Computed values

compound; space group; functional; lowest ω_opt(Γ) (< 0 if imaginary) [cm⁻¹]
triclinic Cd5HgS4Te2; No. 1; PET-MAD-S 1.6 (machine-learned potential); 28.18